Crystal & Symmetry & Case & Functional & Remark & Surface energy [J/m²] \\
\hline
WSb$_2$S (010) surface & C2/m, No. 12 & 7.9 Å film & vdW-DF3-opt1 & doubtful: it includes the strain energy of another functional's geometry & 1.1 \\
Sc$_3$PtGa$_2$Al$_3$ (10$\bar{1}$0) surface & P$\bar{6}$2m, No. 189 & 17.3 Å film & r2SCAN+D3(BJ)-ATM & doubtful: it includes the strain energy of another functional's geometry & 1.9 \\
Ca2MgO3 & P-3m1 & (11-20) surface, 4.9 Å film & MACE-MPA-0 (machine-learned potential) & - & 1.5 \\
La$_2$Zn$_6$Ge$_3$ (10$\bar{1}$0) surface & P$\bar{6}$2m, No. 189 & 19.7 Å film & DFT-LDA & doubtful: it includes the strain energy of another functional's geometry & 1.2 \\